DFT results

ScAgSi2 (P4/nmm) was studied in DFT-PBEsol, where its formation energy equals -0.35 eV per atom.
GeSi2O6 (C222) was studied in DFT-r2SCAN, where its lattice constant a equals 5.119 Å, its lattice constant b equals 9.025 Å, its lattice constant c equals 5.658 Å, its density equals 2.856 g/cm³, its mean distance to the nearest neighbour equals 1.623 Å and its shortest distance from Si to its first shell of neighbours equals 1.607 Å.
Within r2SCAN+D3(BJ), RhTeCl (C2/m) is found to have a hole mass (harmonic mean over directions) of 1.212 m_e.
TiFe2Al (P4/mmm) (-1.5% (100) biaxial strain) was studied in EAM (force field), where its energy relative to the unstrained cell equals 1.582 meV/atom and its mean in-plane stress, positive in tension equals -1.139 GPa.
Ba5TaSb3O15 (P3m1) (fixed Sr5TaSb3O15 cell) was studied in DFT-r2SCAN, where its mean electron effective mass equals 0.48 electron masses.
Co3Pt2 (P-3m1) (-0.75% (0001) biaxial strain) was studied in PBEsol+DMFT, where its largest lasting moment of a d shell in the paramagnet equals 1.209 μB, its largest instantaneous moment of a d shell equals 1.764 μB and its mass enhancement of the quasiparticles equals 2.457.
HfTiCl6 (Fm-3m) was studied in DFT-r2SCAN, where its net magnetic moment equals 0.25 μB per atom.
Within v2-sregTM, Ca2Co2CuO5 (Amm2) (remark: doubtful) is found to have a density of states within about 0.2 eV of the Fermi level of 0.435 states/eV per atom and a spin polarisation near the Fermi level of -47.50 %.
Ti10TaNb (C2/m) (+1.2% (001) biaxial strain) was studied in DFT-r2SCAN, where its volume equals 17.5 Å³ per atom.
Ag3Al5 (Cm) (+2% (001) biaxial strain) was studied in DFT-HSE06, where its density of states within about 0.2 eV of the Fermi level equals 0.265 states/eV per atom, its energy relative to the unstrained cell equals 4.028 meV/atom and its mean in-plane stress, positive in tension equals 1.350 GPa.
Within DFT-r2SCAN, Mg2Pb2Zn3S7 (Cm) is found to have a mean electron effective mass of 0.80 electron masses.
Within DFT-r2SCAN, Ta3Co5 (Cmmm) is found to have a lattice constant a of 6.833 Å, a lattice constant b of 7.795 Å, a lattice constant c of 3.879 Å, a density of 13.46 g/cm³, a mean distance to the nearest neighbour of 2.513 Å and a shortest distance from Ta to its first shell of neighbours of 2.466 Å.
Zr2Au4Ag3 (C2/m) was studied in AM05, where its density of states within about 0.2 eV of the Fermi level equals 0.424 states/eV per atom.
Ca2Cd3Cu2 (C2/m) (+0.8% (001) biaxial strain) was studied in BLYP, where its density of states within about 0.2 eV of the Fermi level equals 0.466 states/eV per atom.
Within BLYP+D3(BJ), RbB3S5 (P1) is found to have a theoretical band gap of 2.54 eV.
MnRh5Cu2 (I4/mmm) (+1.6% (100) biaxial strain) was studied in r2SCAN+rVV10, where its net magnetic moment equals 0.33 μB per atom.